Computed values

Calculations on ellisite (Tl3AsS3) (R3m) with rSCAN (remark: doubtful: it includes the strain energy of another functional's geometry) yield a formation energy of -0.40 eV/atom.
With r²SCAN+D3(BJ), we obtain for moschelite (HgI) (+0.75% [100] uniaxial strain) a mean electron effective mass of 0.21 m_e.
With MACE-MPA-0 (machine-learned potential), we obtain for Au3Bi2PS6 (P-3m1) a volume of 20.6 Å³/atom.
With r2SCAN, we obtain for InGaTeSe (P2/m) (P = 1 GPa) a computed band gap of 0.00 eV.
With GLLB-SC, we obtain for Li2TaNbO6 (R3) (under biaxial strain of +2.4% in the (0001) plane) a computed smallest direct gap of 5.996 eV.
With PBE, we obtain for AuLi (P63/mmc) a density of states within about 0.2 eV of the Fermi level of 0.251 states/eV per atom, a mean Fermi velocity of 7.854 10⁵ m/s, a Drude plasma energy (mean over directions) of 5.654 eV, a Drude plasma energy (in the basal plane) of 3.614 eV, a Drude plasma energy (along c) of 8.352 eV and a resistivity times mean free path, ρλ (mean over directions) of 15.77 10⁻¹⁶ Ω m².
With PBE, we obtain for cubic perovskite SrNbO3 (-1% [110] uniaxial strain) (remark: doubtful) a density of states within about 0.2 eV of the Fermi level of 0.250 states/eV per atom.
Calculations on NbWS3Se (P3m1) (under biaxial strain of +1.5% in the (0001) plane) with rev-vdW-DF2 yield a volume of 19.7 Å³/atom.